Computed values

O at the asymmetric 70° grain boundary (10 -6 -4 1)/(8 -6 -2 -9) in hcp Ru, lowest arrangement found, 1.99 solute atoms per nm²
functional: r2SCAN meta-GGA
remark: the solute changed the boundary's structure
shortest O-Ru distance: 1.99 Å
mean Bader charge of the O solute atoms: -0.98 e
mean Voronoi volume of the O solute atoms: 12.6 Å³